First-principles data

formula	space group	system	theory	remark	result
bixbyite In2O3	-	cerium at the indium position, substitutional on Wyckoff letter d (multiplicity 24), surrounded by 6 oxygen atoms averaging 2.19 Å away	DD-RSH-CAM	-	r_min(Ce–O), charge state q = +1 2.17 Å; off-centre displacement of the Ce atom at charge +1 0.02 Å
rutile SnO2	P42/mnm	cerium at the tin position	DD-RSH-CAM	this charge state isn't settled	r_min(Ce–O), charge state q = +2 2.14 Å; off-centre displacement of the Ce atom at charge +2 0.08 Å; r_min(Ce–O), charge state q = +1 2.09 Å; off-centre displacement of the Ce atom at charge +1 0.25 Å; r_min(Ce–O), charge state q = 0 2.19 Å; off-centre displacement of the Ce atom at charge 0 0.00 Å